Relaxed structures from a DFT study of these cases:
- a 2-atom Zn cluster on β-Si3N4(10-10) with 4.5 NH2 and 4.5 NH per nm²
- a single Zn adatom on β-Si3N4(10-10) with 4.5 NH2 and 4.5 NH per nm²
- a 3-atom Zn cluster on β-Si3N4(10-10) with 4.5 NH2 and 4.5 NH per nm²
- a 4-atom Zn cluster on β-Si3N4(10-10) with 4.5 NH2 and 4.5 NH per nm²
- a 5-atom Zn cluster on β-Si3N4(10-10) with 4.5 NH2 and 4.5 NH per nm²
- a 6-atom Zn cluster on β-Si3N4(10-10) with 4.5 NH2 and 4.5 NH per nm²

They can include metastable forms and reference structures, such as a clean host or a free molecule. Learned potentials proposed many of the starting structures, and made any amorphous part.

A slab (H30N54Si36Zn), relaxed in r2SCAN+rVV10 with the first 48 atoms held:
121
Lattice="11.5584 0 0 -1.5723 11.451 0 0 0 27.6" pbc="T T F"
H 10.956 0.417 2
H 8.768 2.326 2
H 6.58 4.234 2
H 4.391 6.142 2
H 2.203 8.051 2
H 0.014 9.96 2
H 4.838 0.961 3.159
H 2.649 2.87 3.159
H 0.461 4.778 3.159
H 9.831 6.686 3.159
H 7.642 8.595 3.159
H 5.454 10.504 3.159
Si 10.872 0.317 3.477
Si 8.683 2.225 3.477
Si 6.495 4.134 3.477
Si 4.306 6.042 3.477
Si 2.118 7.951 3.477
Si -0.071 9.859 3.477
N 5.232 0.477 3.956
N 9.247 0.663 3.975
N 3.044 2.386 3.956
N 7.058 2.571 3.975
N 0.855 4.294 3.956
N 4.87 4.48 3.975
N 10.225 6.203 3.956
N 2.681 6.388 3.975
N 8.037 8.111 3.956
N 0.493 8.297 3.975
N 5.848 10.02 3.956
N 9.863 10.205 3.975
N 0.355 1.511 4.179
N 9.725 3.42 4.179
N 7.536 5.328 4.179
N 5.348 7.237 4.179
N 3.159 9.145 4.179
N 0.971 11.054 4.179
Si 1.998 1.186 4.629
Si -0.19 3.095 4.629
Si 9.18 5.004 4.629
Si 6.991 6.912 4.629
Si 4.803 8.82 4.629
Si 2.614 10.729 4.629
Si 6.138 1.516 4.997
Si 3.95 3.425 4.997
Si 1.761 5.333 4.997
Si -0.427 7.242 4.997
Si 8.943 9.15 4.997
Si 6.754 11.059 4.997
N 7.25 0.6 5.945
N 5.064 2.511 5.944
N 2.875 4.417 5.947
N 0.686 6.325 5.946
N 10.055 8.234 5.945
N 7.867 10.143 5.945
N 2.124 1.266 6.357
N -0.066 3.174 6.358
N 9.307 5.084 6.359
N 7.119 6.993 6.359
N 4.931 8.902 6.358
N 2.741 10.809 6.357
Si 3.238 0.342 7.307
Si 1.05 2.25 7.309
Si 10.422 4.16 7.31
Si 8.236 6.07 7.309
Si 6.047 7.98 7.309
Si 3.857 9.887 7.309
Si 7.37 0.723 7.672
Si 5.181 2.631 7.67
Si 2.992 4.54 7.674
Si 0.803 6.45 7.673
Si 10.175 8.36 7.672
Si 7.987 10.268 7.672
N 9.003 0.392 8.147
N 6.813 2.298 8.148
N 0.249 8.025 8.147
N 9.62 9.934 8.15
N 4.627 4.206 8.155
N 2.436 6.113 8.155
N 4.146 1.414 8.298
N 1.95 3.328 8.3
N -0.239 5.237 8.308
N 9.135 7.145 8.309
N 6.948 9.053 8.308
N 4.759 10.96 8.307
N 0.158 1.211 8.371
N 9.529 3.12 8.373
N 7.341 5.025 8.368
N 5.15 6.936 8.364
N 2.963 8.845 8.367
N 0.775 10.753 8.368
Si 10.088 1.544 8.849
Si 7.898 3.45 8.842
Si 5.714 5.366 8.843
Si 3.521 7.272 8.841
Si 1.333 9.179 8.847
Si -0.853 11.088 8.851
H 4.506 0.966 9.131
H 0.131 4.788 9.137
H 9.517 6.689 9.127
H 7.327 8.597 9.128
H 5.129 10.511 9.135
H 2.267 2.913 9.168
N 10.041 1.282 10.557
N 7.84 3.188 10.55
N 5.659 5.14 10.563
N 3.481 7.022 10.556
N 1.283 8.915 10.555
N -0.894 10.833 10.559
H 9.134 1.52 10.949
H 6.924 3.362 10.949
H 4.8 5.538 10.943
H 2.555 7.211 10.932
H 0.376 9.163 10.94
H 9.756 11.063 10.951
H 10.753 1.782 11.075
H 8.526 3.705 11.087
H 6.447 5.54 11.06
H 4.136 7.609 11.062
H 1.99 9.425 11.072
H -0.188 11.353 11.069
Zn 3.93 2.795 11.413

A slab (H30N54Si36Zn), relaxed in r2SCAN+rVV10 with the first 48 atoms held:
121
Lattice="11.5584 0 0 -1.5723 11.451 0 0 0 27.6" pbc="T T F"
H 10.956 0.417 2
H 8.768 2.326 2
H 6.58 4.234 2
H 4.391 6.142 2
H 2.203 8.051 2
H 0.014 9.96 2
H 4.838 0.961 3.159
H 2.649 2.87 3.159
H 0.461 4.778 3.159
H 9.831 6.686 3.159
H 7.642 8.595 3.159
H 5.454 10.504 3.159
Si 10.872 0.317 3.477
Si 8.683 2.225 3.477
Si 6.495 4.134 3.477
Si 4.306 6.042 3.477
Si 2.118 7.951 3.477
Si -0.071 9.859 3.477
N 5.232 0.477 3.956
N 9.247 0.663 3.975
N 3.044 2.386 3.956
N 7.058 2.571 3.975
N 0.855 4.294 3.956
N 4.87 4.48 3.975
N 10.225 6.203 3.956
N 2.681 6.388 3.975
N 8.037 8.111 3.956
N 0.493 8.297 3.975
N 5.848 10.02 3.956
N 9.863 10.205 3.975
N 0.355 1.511 4.179
N 9.725 3.42 4.179
N 7.536 5.328 4.179
N 5.348 7.237 4.179
N 3.159 9.145 4.179
N 0.971 11.054 4.179
Si 1.998 1.186 4.629
Si -0.19 3.095 4.629
Si 9.18 5.004 4.629
Si 6.991 6.912 4.629
Si 4.803 8.82 4.629
Si 2.614 10.729 4.629
Si 6.138 1.516 4.997
Si 3.95 3.425 4.997
Si 1.761 5.333 4.997
Si -0.427 7.242 4.997
Si 8.943 9.15 4.997
Si 6.754 11.059 4.997
N 7.251 0.6 5.946
N 5.062 2.509 5.946
N 2.874 4.417 5.946
N 0.685 6.325 5.946
N 10.058 8.237 5.945
N 7.868 10.143 5.946
N 2.124 1.265 6.358
N -0.063 3.175 6.358
N 9.306 5.083 6.358
N 7.117 6.992 6.358
N 4.926 8.898 6.357
N 2.74 10.807 6.358
Si 3.24 0.342 7.31
Si 1.052 2.251 7.31
Si 10.422 4.159 7.309
Si 8.231 6.067 7.308
Si 6.042 7.975 7.308
Si 3.855 9.884 7.31
Si 7.368 0.723 7.673
Si 5.181 2.633 7.673
Si 2.993 4.541 7.673
Si 0.804 6.449 7.672
Si 10.174 8.357 7.671
Si 7.984 10.265 7.672
N 2.436 6.116 8.15
N 0.247 8.023 8.149
N 9.002 0.389 8.151
N 6.814 2.298 8.151
N 4.625 4.207 8.151
N 9.617 9.93 8.153
N 4.14 1.418 8.308
N 1.951 3.327 8.308
N -0.237 5.235 8.309
N 9.141 7.136 8.307
N 6.945 9.05 8.3
N 4.755 10.96 8.307
N 0.157 1.208 8.369
N 9.528 3.117 8.368
N 7.339 5.025 8.366
N 5.151 6.935 8.37
N 2.962 8.843 8.371
N 0.774 10.75 8.37
Si 10.086 1.543 8.846
Si 7.899 3.452 8.849
Si 3.522 7.268 8.85
Si 1.333 9.176 8.847
Si -0.855 11.086 8.846
Si 5.711 5.361 8.85
H 4.51 0.97 9.136
H 2.322 2.878 9.136
H 0.142 4.779 9.13
H 9.564 6.643 9.084
H 5.121 10.514 9.139
H 7.285 8.617 9.15
N 10.041 1.287 10.557
N 7.856 3.197 10.558
N 5.671 5.103 10.559
N 3.478 7.009 10.558
N 1.283 8.915 10.556
N -0.906 10.834 10.559
H 9.13 1.517 10.944
H 6.951 3.443 10.948
H 9.757 11.124 10.946
H 4.763 5.332 10.952
H 2.575 7.249 10.955
H 0.375 9.142 10.95
H 10.739 1.815 11.069
H 8.566 3.71 11.067
H 6.377 5.622 11.069
H 4.198 7.502 11.073
H 1.992 9.418 11.077
H -0.172 11.311 11.07
Zn 8.738 8.154 11.451

A slab (H30N54Si36Zn), relaxed in PBEsol with the first 48 atoms held:
121
Lattice="11.5584 0 0 -1.5723 11.451 0 0 0 27.6" pbc="T T F"
H 10.956 0.417 2
H 8.768 2.326 2
H 6.58 4.234 2
H 4.391 6.142 2
H 2.203 8.051 2
H 0.014 9.96 2
H 4.838 0.961 3.159
H 2.649 2.87 3.159
H 0.461 4.778 3.159
H 9.831 6.686 3.159
H 7.642 8.595 3.159
H 5.454 10.504 3.159
Si 10.872 0.317 3.477
Si 8.683 2.225 3.477
Si 6.495 4.134 3.477
Si 4.306 6.042 3.477
Si 2.118 7.951 3.477
Si -0.071 9.859 3.477
N 5.232 0.477 3.956
N 9.247 0.663 3.975
N 3.044 2.386 3.956
N 7.058 2.571 3.975
N 0.855 4.294 3.956
N 4.87 4.48 3.975
N 10.225 6.203 3.956
N 2.681 6.388 3.975
N 8.037 8.111 3.956
N 0.493 8.297 3.975
N 5.848 10.02 3.956
N 9.863 10.205 3.975
N 0.355 1.511 4.179
N 9.725 3.42 4.179
N 7.536 5.328 4.179
N 5.348 7.237 4.179
N 3.159 9.145 4.179
N 0.971 11.054 4.179
Si 1.998 1.186 4.629
Si -0.19 3.095 4.629
Si 9.18 5.004 4.629
Si 6.991 6.912 4.629
Si 4.803 8.82 4.629
Si 2.614 10.729 4.629
Si 6.138 1.516 4.997
Si 3.95 3.425 4.997
Si 1.761 5.333 4.997
Si -0.427 7.242 4.997
Si 8.943 9.15 4.997
Si 6.754 11.059 4.997
N 5.066 2.513 5.95
N 7.253 0.603 5.951
N 2.876 4.42 5.952
N 0.688 6.328 5.952
N 10.058 8.237 5.951
N 7.87 10.146 5.951
N 2.129 1.27 6.364
N -0.062 3.176 6.364
N 9.309 5.086 6.365
N 7.122 6.994 6.365
N 4.935 8.903 6.365
N 2.746 10.812 6.364
Si 3.243 0.346 7.321
Si 1.054 2.253 7.32
Si 10.425 4.163 7.323
Si 8.237 6.072 7.324
Si 6.05 7.981 7.323
Si 3.861 9.89 7.321
Si 7.373 0.725 7.683
Si 5.183 2.634 7.682
Si 2.994 4.542 7.683
Si 0.805 6.451 7.684
Si 10.176 8.361 7.684
Si 7.988 10.269 7.684
N 9.006 0.393 8.166
N 6.816 2.3 8.161
N 4.627 4.207 8.166
N 2.439 6.116 8.169
N 0.251 8.026 8.164
N 9.621 9.935 8.166
N 4.157 1.407 8.336
N 1.953 3.327 8.327
N -0.235 5.235 8.339
N 9.14 7.141 8.34
N 6.954 9.048 8.339
N 4.766 10.956 8.338
N 0.164 1.213 8.389
N 9.533 3.123 8.395
N 7.345 5.029 8.394
N 5.155 6.937 8.388
N 2.967 8.848 8.388
N 0.778 10.754 8.385
Si 10.093 1.546 8.877
Si 7.901 3.451 8.873
Si 5.714 5.362 8.876
Si 3.525 7.273 8.872
Si 1.336 9.18 8.874
Si -0.85 11.088 8.876
H 4.64 0.874 9.068
H 2.353 2.853 9.144
H 0.223 4.721 9.098
H 9.613 6.619 9.086
H 7.425 8.527 9.087
H 5.233 10.438 9.09
N 10.043 1.291 10.593
N 7.83 3.181 10.586
N 5.634 5.114 10.595
N 3.47 7.024 10.592
N 1.278 8.925 10.59
N -0.902 10.835 10.592
H 4.735 5.485 10.949
H 2.534 7.273 10.948
H 9.123 1.567 10.966
H 6.893 3.393 10.954
H 0.351 9.2 10.95
H 9.731 11.099 10.96
H 10.763 1.814 11.1
H 8.51 3.729 11.12
H 6.392 5.568 11.11
H 4.149 7.602 11.094
H 1.979 9.473 11.097
H -0.197 11.381 11.097
Zn 3.615 2.601 11.55

A slab (H30N54Si36Zn), relaxed in rev-vdW-DF2 with the first 48 atoms held:
121
Lattice="11.5584 0 0 -1.5723 11.451 0 0 0 27.6" pbc="T T F"
H 10.956 0.417 2
H 8.768 2.326 2
H 6.58 4.234 2
H 4.391 6.142 2
H 2.203 8.051 2
H 0.014 9.96 2
H 4.838 0.961 3.159
H 2.649 2.87 3.159
H 0.461 4.778 3.159
H 9.831 6.686 3.159
H 7.642 8.595 3.159
H 5.454 10.504 3.159
Si 10.872 0.317 3.477
Si 8.683 2.225 3.477
Si 6.495 4.134 3.477
Si 4.306 6.042 3.477
Si 2.118 7.951 3.477
Si -0.071 9.859 3.477
N 5.232 0.477 3.956
N 9.247 0.663 3.975
N 3.044 2.386 3.956
N 7.058 2.571 3.975
N 0.855 4.294 3.956
N 4.87 4.48 3.975
N 10.225 6.203 3.956
N 2.681 6.388 3.975
N 8.037 8.111 3.956
N 0.493 8.297 3.975
N 5.848 10.02 3.956
N 9.863 10.205 3.975
N 0.355 1.511 4.179
N 9.725 3.42 4.179
N 7.536 5.328 4.179
N 5.348 7.237 4.179
N 3.159 9.145 4.179
N 0.971 11.054 4.179
Si 1.998 1.186 4.629
Si -0.19 3.095 4.629
Si 9.18 5.004 4.629
Si 6.991 6.912 4.629
Si 4.803 8.82 4.629
Si 2.614 10.729 4.629
Si 6.138 1.516 4.997
Si 3.95 3.425 4.997
Si 1.761 5.333 4.997
Si -0.427 7.242 4.997
Si 8.943 9.15 4.997
Si 6.754 11.059 4.997
N 7.251 0.601 5.955
N 5.064 2.511 5.954
N 2.875 4.418 5.957
N 0.687 6.326 5.956
N 10.057 8.235 5.955
N 7.868 10.144 5.955
N 2.124 1.267 6.367
N -0.066 3.176 6.368
N 9.306 5.084 6.369
N 7.119 6.993 6.369
N 4.931 8.902 6.368
N 2.742 10.81 6.367
Si 3.248 0.353 7.329
Si 1.059 2.26 7.33
Si 10.431 4.171 7.332
Si 8.244 6.081 7.332
Si 6.056 7.99 7.331
Si 3.866 9.898 7.33
Si 7.385 0.739 7.688
Si 5.196 2.647 7.686
Si 3.008 4.556 7.69
Si 0.818 6.465 7.69
Si 10.19 8.376 7.689
Si 8.002 10.283 7.689
N 9.023 0.413 8.165
N 6.834 2.319 8.162
N 4.647 4.228 8.167
N 2.456 6.135 8.172
N 0.269 8.046 8.166
N 9.64 9.955 8.167
N 4.157 1.43 8.325
N 1.959 3.345 8.325
N -0.228 5.253 8.335
N 9.145 7.161 8.335
N 6.958 9.068 8.335
N 4.771 10.975 8.333
N 0.179 1.234 8.427
N 9.549 3.143 8.429
N 7.362 5.049 8.427
N 5.171 6.958 8.421
N 2.984 8.867 8.422
N 0.795 10.776 8.424
Si 10.102 1.56 8.901
Si 7.911 3.466 8.894
Si 5.727 5.379 8.898
Si 3.536 7.287 8.894
Si 1.348 9.194 8.899
Si -0.839 11.103 8.901
H 4.51 0.984 9.173
H 2.265 2.934 9.209
H 0.132 4.806 9.18
H 9.518 6.706 9.17
H 7.33 8.613 9.17
H 5.133 10.526 9.176
N 10.031 1.273 10.615
N 7.826 3.174 10.608
N 5.646 5.119 10.621
N 3.468 7.009 10.615
N 1.273 8.909 10.613
N -0.908 10.821 10.616
H 9.108 1.512 10.993
H 6.891 3.35 10.987
H 4.759 5.494 10.988
H 2.527 7.205 10.977
H 0.347 9.154 10.982
H 9.724 11.05 10.992
H 6.417 5.542 11.143
H 4.123 7.594 11.141
H 1.97 9.433 11.149
H -0.212 11.351 11.148
H 10.738 1.782 11.152
H 8.502 3.703 11.164
Zn 3.733 2.61 11.652

A slab (H30N54Si36Zn2), relaxed in r2SCAN+rVV10 with the first 48 atoms held:
122
Lattice="11.5584 0 0 -1.5723 11.451 0 0 0 27.6" pbc="T T F"
H 10.956 0.417 2
H 8.768 2.326 2
H 6.58 4.234 2
H 4.391 6.142 2
H 2.203 8.051 2
H 0.014 9.96 2
H 4.838 0.961 3.159
H 2.649 2.87 3.159
H 0.461 4.778 3.159
H 9.831 6.686 3.159
H 7.642 8.595 3.159
H 5.454 10.504 3.159
Si 10.872 0.317 3.477
Si 8.683 2.225 3.477
Si 6.495 4.134 3.477
Si 4.306 6.042 3.477
Si 2.118 7.951 3.477
Si -0.071 9.859 3.477
N 5.232 0.477 3.956
N 9.247 0.663 3.975
N 3.044 2.386 3.956
N 7.058 2.571 3.975
N 0.855 4.294 3.956
N 4.87 4.48 3.975
N 10.225 6.203 3.956
N 2.681 6.388 3.975
N 8.037 8.111 3.956
N 0.493 8.297 3.975
N 5.848 10.02 3.956
N 9.863 10.205 3.975
N 0.355 1.511 4.179
N 9.725 3.42 4.179
N 7.536 5.328 4.179
N 5.348 7.237 4.179
N 3.159 9.145 4.179
N 0.971 11.054 4.179
Si 1.998 1.186 4.629
Si -0.19 3.095 4.629
Si 9.18 5.004 4.629
Si 6.991 6.912 4.629
Si 4.803 8.82 4.629
Si 2.614 10.729 4.629
Si 6.138 1.516 4.997
Si 3.95 3.425 4.997
Si 1.761 5.333 4.997
Si -0.427 7.242 4.997
Si 8.943 9.15 4.997
Si 6.754 11.059 4.997
N 7.25 0.599 5.946
N 5.063 2.51 5.944
N 2.879 4.423 5.942
N 0.684 6.323 5.947
N 10.054 8.232 5.948
N 7.867 10.142 5.947
N 2.124 1.268 6.359
N -0.064 3.179 6.359
N 9.299 5.078 6.358
N 7.115 6.989 6.359
N 4.929 8.9 6.359
N 2.742 10.809 6.357
Si 3.236 0.337 7.305
Si 1.046 2.253 7.309
Si 10.418 4.159 7.311
Si 8.232 6.066 7.311
Si 6.046 7.978 7.31
Si 3.857 9.885 7.309
Si 7.371 0.723 7.673
Si 5.184 2.632 7.668
Si 2.992 4.541 7.669
Si 0.803 6.449 7.673
Si 10.174 8.358 7.676
Si 7.987 10.268 7.675
N 6.813 2.298 8.147
N 9.003 0.393 8.151
N 4.626 4.206 8.151
N 2.437 6.113 8.151
N 0.249 8.023 8.153
N 9.619 9.933 8.155
N 4.143 1.414 8.305
N 1.979 3.304 8.315
N -0.23 5.231 8.29
N 9.129 7.146 8.304
N 6.942 9.056 8.306
N 4.753 10.964 8.307
N 0.154 1.209 8.363
N 9.527 3.123 8.379
N 7.339 5.025 8.377
N 5.15 6.936 8.371
N 2.963 8.845 8.37
N 0.773 10.751 8.365
Si 7.896 3.449 8.849
Si 5.712 5.364 8.85
Si 3.519 7.271 8.842
Si 10.089 1.546 8.855
Si 1.332 9.179 8.851
Si -0.854 11.09 8.852
H 2.508 2.733 8.971
H 4.549 0.937 9.101
H 7.297 8.618 9.147
H 5.113 10.523 9.143
H -0.006 4.887 9.218
H 9.452 6.731 9.168
N 10.05 1.282 10.561
N 7.836 3.173 10.552
N 5.638 5.128 10.567
N 3.47 7.019 10.557
N 1.286 8.92 10.558
N -0.886 10.843 10.561
H 4.788 5.542 10.948
H 2.545 7.221 10.929
H 0.376 9.154 10.945
H 9.138 1.501 10.952
H 6.916 3.291 10.961
H 9.771 11.094 10.957
H 10.747 1.812 11.073
H 8.514 3.68 11.108
H 6.436 5.48 11.081
H 4.131 7.596 11.067
H 1.986 9.44 11.075
H -0.168 11.355 11.063
Zn 1.547 4.074 11.221
Zn 4.028 2.749 11.391

A slab (H30N54Si36Zn2), relaxed in r2SCAN+rVV10 with the first 48 atoms held:
122
Lattice="11.5584 0 0 -1.5723 11.451 0 0 0 27.6" pbc="T T F"
H 10.956 0.417 2
H 8.768 2.326 2
H 6.58 4.234 2
H 4.391 6.142 2
H 2.203 8.051 2
H 0.014 9.96 2
H 4.838 0.961 3.159
H 2.649 2.87 3.159
H 0.461 4.778 3.159
H 9.831 6.686 3.159
H 7.642 8.595 3.159
H 5.454 10.504 3.159
Si 10.872 0.317 3.477
Si 8.683 2.225 3.477
Si 6.495 4.134 3.477
Si 4.306 6.042 3.477
Si 2.118 7.951 3.477
Si -0.071 9.859 3.477
N 5.232 0.477 3.956
N 9.247 0.663 3.975
N 3.044 2.386 3.956
N 7.058 2.571 3.975
N 0.855 4.294 3.956
N 4.87 4.48 3.975
N 10.225 6.203 3.956
N 2.681 6.388 3.975
N 8.037 8.111 3.956
N 0.493 8.297 3.975
N 5.848 10.02 3.956
N 9.863 10.205 3.975
N 0.355 1.511 4.179
N 9.725 3.42 4.179
N 7.536 5.328 4.179
N 5.348 7.237 4.179
N 3.159 9.145 4.179
N 0.971 11.054 4.179
Si 1.998 1.186 4.629
Si -0.19 3.095 4.629
Si 9.18 5.004 4.629
Si 6.991 6.912 4.629
Si 4.803 8.82 4.629
Si 2.614 10.729 4.629
Si 6.138 1.516 4.997
Si 3.95 3.425 4.997
Si 1.761 5.333 4.997
Si -0.427 7.242 4.997
Si 8.943 9.15 4.997
Si 6.754 11.059 4.997
N 7.257 0.593 5.948
N 5.068 2.502 5.946
N 2.883 4.415 5.949
N 0.696 6.323 5.948
N 10.061 8.226 5.94
N 7.874 10.138 5.941
N 2.095 1.296 6.359
N -0.093 3.204 6.36
N 9.276 5.112 6.356
N 7.09 7.025 6.357
N 4.887 8.921 6.358
N 2.705 10.835 6.359
Si 3.223 0.384 7.314
Si 1.036 2.289 7.315
Si 10.404 4.197 7.311
Si 8.215 6.104 7.309
Si 6.031 8.017 7.307
Si 3.837 9.928 7.31
Si 7.392 0.738 7.673
Si 5.203 2.644 7.67
Si 3.011 4.556 7.676
Si 0.819 6.462 7.674
Si 10.181 8.364 7.66
Si 7.997 10.282 7.665
N 9.034 0.406 8.149
N 6.845 2.315 8.137
N 4.654 4.222 8.143
N 0.261 8.042 8.141
N 9.637 9.942 8.12
N 2.463 6.141 8.158
N 4.159 1.438 8.286
N 1.965 3.351 8.293
N -0.22 5.251 8.3
N 9.151 7.154 8.286
N 6.957 9.073 8.294
N 4.78 10.974 8.282
N 0.137 1.266 8.394
N 9.498 3.183 8.385
N 7.311 5.091 8.385
N 5.129 6.998 8.386
N 2.931 8.917 8.402
N 0.747 10.819 8.403
Si 1.29 9.233 8.847
Si -0.904 11.134 8.842
Si 10.052 1.616 8.864
Si 7.857 3.519 8.857
Si 5.674 5.423 8.852
Si 3.501 7.344 8.85
H 3.857 1.542 9.243
H 1.57 3.535 9.204
H -0.663 5.48 9.179
H 8.793 7.315 9.222
H 6.494 9.329 9.161
H 4.545 11.014 9.265
N -1.197 10.925 10.527
N 9.814 1.543 10.574
N 7.601 3.414 10.561
N 5.432 5.314 10.564
N 3.491 7.327 10.599
N 1.173 8.955 10.556
H 7.954 2.541 10.945
H 5.734 4.406 10.909
H 0.248 8.728 10.891
H 10.005 10.035 10.851
H 10.216 0.701 10.972
H 3.81 6.43 10.966
H 2.579 7.607 10.958
H 10.197 2.337 11.072
H 7.999 4.178 11.096
H 5.961 6.01 11.084
H 1.573 9.663 11.159
H -0.603 11.352 11.222
Zn 4.987 8.877 11.313
Zn 7.706 8.34 11.455

A slab (H30N54Si36Zn2), relaxed in r2SCAN+rVV10 with the first 48 atoms held:
122
Lattice="11.5584 0 0 -1.5723 11.451 0 0 0 27.6" pbc="T T F"
H 10.956 0.417 2
H 8.768 2.326 2
H 6.58 4.234 2
H 4.391 6.142 2
H 2.203 8.051 2
H 0.014 9.96 2
H 4.838 0.961 3.159
H 2.649 2.87 3.159
H 0.461 4.778 3.159
H 9.831 6.686 3.159
H 7.642 8.595 3.159
H 5.454 10.504 3.159
Si 10.872 0.317 3.477
Si 8.683 2.225 3.477
Si 6.495 4.134 3.477
Si 4.306 6.042 3.477
Si 2.118 7.951 3.477
Si -0.071 9.859 3.477
N 5.232 0.477 3.956
N 9.247 0.663 3.975
N 3.044 2.386 3.956
N 7.058 2.571 3.975
N 0.855 4.294 3.956
N 4.87 4.48 3.975
N 10.225 6.203 3.956
N 2.681 6.388 3.975
N 8.037 8.111 3.956
N 0.493 8.297 3.975
N 5.848 10.02 3.956
N 9.863 10.205 3.975
N 0.355 1.511 4.179
N 9.725 3.42 4.179
N 7.536 5.328 4.179
N 5.348 7.237 4.179
N 3.159 9.145 4.179
N 0.971 11.054 4.179
Si 1.998 1.186 4.629
Si -0.19 3.095 4.629
Si 9.18 5.004 4.629
Si 6.991 6.912 4.629
Si 4.803 8.82 4.629
Si 2.614 10.729 4.629
Si 6.138 1.516 4.997
Si 3.95 3.425 4.997
Si 1.761 5.333 4.997
Si -0.427 7.242 4.997
Si 8.943 9.15 4.997
Si 6.754 11.059 4.997
N 7.25 0.6 5.945
N 5.064 2.51 5.945
N 2.876 4.418 5.947
N 0.686 6.325 5.946
N 10.055 8.234 5.945
N 7.867 10.142 5.945
N 2.122 1.265 6.356
N -0.066 3.174 6.357
N 9.308 5.085 6.358
N 7.119 6.994 6.358
N 4.93 8.903 6.358
N 2.74 10.808 6.356
Si 3.238 0.341 7.306
Si 1.051 2.25 7.309
Si 10.423 4.161 7.31
Si 8.237 6.072 7.309
Si 6.048 7.982 7.308
Si 3.858 9.889 7.309
Si 7.371 0.724 7.672
Si 5.183 2.632 7.67
Si 2.992 4.539 7.675
Si 0.804 6.451 7.674
Si 10.176 8.362 7.672
Si 7.988 10.27 7.672
N 9.005 0.394 8.145
N 6.816 2.3 8.147
N 0.251 8.027 8.146
N 9.621 9.936 8.148
N 4.628 4.207 8.156
N 2.438 6.114 8.156
N 4.146 1.416 8.29
N 1.949 3.329 8.299
N -0.238 5.239 8.307
N 9.136 7.147 8.307
N 6.949 9.054 8.307
N 4.761 10.961 8.304
N 0.159 1.212 8.372
N 9.53 3.122 8.374
N 7.342 5.027 8.367
N 5.15 6.938 8.364
N 2.964 8.848 8.369
N 0.775 10.755 8.37
Si 7.9 3.452 8.841
Si 5.716 5.368 8.839
Si 3.521 7.274 8.841
Si 1.334 9.181 8.849
Si 10.089 1.545 8.851
Si -0.853 11.09 8.852
H 0.124 4.794 9.141
H 9.51 6.695 9.132
H 7.323 8.602 9.131
H 5.119 10.52 9.141
H 4.459 1.002 9.158
H 2.259 2.92 9.174
N 10.039 1.283 10.557
N 7.839 3.191 10.55
N 5.658 5.155 10.565
N 3.482 7.026 10.558
N 1.284 8.917 10.556
N -0.897 10.831 10.559
H 9.132 1.523 10.948
H 6.923 3.365 10.948
H 4.805 5.584 10.93
H 2.553 7.198 10.932
H 0.375 9.161 10.94
H 9.752 11.058 10.95
H 6.451 5.56 11.05
H 10.752 1.778 11.078
H 8.52 3.711 11.091
H 4.12 7.634 11.061
H 1.988 9.429 11.075
H -0.195 11.354 11.071
Zn 3.936 2.854 11.438
Zn 5.588 3.735 13.534

A slab (H30N54Si36Zn2), relaxed in r2SCAN+rVV10 with the first 48 atoms held:
122
Lattice="11.5584 0 0 -1.5723 11.451 0 0 0 27.6" pbc="T T F"
H 10.956 0.417 2
H 8.768 2.326 2
H 6.58 4.234 2
H 4.391 6.142 2
H 2.203 8.051 2
H 0.014 9.96 2
H 4.838 0.961 3.159
H 2.649 2.87 3.159
H 0.461 4.778 3.159
H 9.831 6.686 3.159
H 7.642 8.595 3.159
H 5.454 10.504 3.159
Si 10.872 0.317 3.477
Si 8.683 2.225 3.477
Si 6.495 4.134 3.477
Si 4.306 6.042 3.477
Si 2.118 7.951 3.477
Si -0.071 9.859 3.477
N 5.232 0.477 3.956
N 9.247 0.663 3.975
N 3.044 2.386 3.956
N 7.058 2.571 3.975
N 0.855 4.294 3.956
N 4.87 4.48 3.975
N 10.225 6.203 3.956
N 2.681 6.388 3.975
N 8.037 8.111 3.956
N 0.493 8.297 3.975
N 5.848 10.02 3.956
N 9.863 10.205 3.975
N 0.355 1.511 4.179
N 9.725 3.42 4.179
N 7.536 5.328 4.179
N 5.348 7.237 4.179
N 3.159 9.145 4.179
N 0.971 11.054 4.179
Si 1.998 1.186 4.629
Si -0.19 3.095 4.629
Si 9.18 5.004 4.629
Si 6.991 6.912 4.629
Si 4.803 8.82 4.629
Si 2.614 10.729 4.629
Si 6.138 1.516 4.997
Si 3.95 3.425 4.997
Si 1.761 5.333 4.997
Si -0.427 7.242 4.997
Si 8.943 9.15 4.997
Si 6.754 11.059 4.997
N 7.255 0.598 5.948
N 5.065 2.505 5.946
N 2.879 4.414 5.946
N 0.691 6.322 5.946
N 10.061 8.234 5.946
N 7.872 10.143 5.949
N 2.112 1.284 6.357
N -0.078 3.196 6.357
N 9.289 5.098 6.355
N 7.096 6.999 6.354
N 4.915 8.913 6.356
N 2.73 10.825 6.357
Si 3.25 0.378 7.309
Si 1.06 2.289 7.308
Si 10.427 4.196 7.309
Si 8.233 6.095 7.306
Si 6.047 8.004 7.308
Si 3.864 9.917 7.31
Si 7.388 0.753 7.671
Si 5.203 2.663 7.668
Si 3.017 4.571 7.669
Si 0.826 6.474 7.668
Si 10.191 8.381 7.667
Si 8.003 10.291 7.673
N 9.03 0.424 8.15
N 6.844 2.337 8.131
N 4.658 4.247 8.139
N 2.468 6.154 8.134
N 0.274 8.056 8.136
N 9.646 9.964 8.152
N 4.166 1.45 8.275
N 1.979 3.358 8.277
N -0.209 5.261 8.285
N 9.159 7.163 8.273
N 6.968 9.076 8.276
N 4.782 10.989 8.277
N 0.17 1.262 8.393
N 9.542 3.173 8.399
N 7.355 5.077 8.401
N 5.168 6.985 8.402
N 2.979 8.895 8.402
N 0.791 10.799 8.397
Si 10.094 1.592 8.848
Si 1.342 9.213 8.844
Si -0.841 11.134 8.848
Si 7.905 3.493 8.858
Si 5.722 5.402 8.862
Si 3.534 7.308 8.859
H -0.519 5.366 9.24
H 4.047 1.378 9.275
H 1.746 3.384 9.258
H 8.926 7.195 9.258
H 6.947 8.921 9.275
H 4.764 10.829 9.273
N 10.04 1.342 10.569
N 7.823 3.203 10.563
N 5.667 5.14 10.572
N 3.464 7.032 10.566
N 1.253 8.928 10.551
N -0.936 10.916 10.58
H 9.099 1.492 10.923
H 6.905 3.449 10.927
H 2.555 7.275 10.947
H 0.321 9.031 10.936
H 9.802 11.421 10.929
H 4.758 5.379 10.957
H 10.643 1.984 11.074
H 8.51 3.713 11.106
H 6.373 5.656 11.086
H 4.173 7.528 11.093
H 1.896 9.46 11.124
H -0.118 11.242 11.081
Zn 9.093 8.796 11.412
Zn -0.861 9.35 13.637
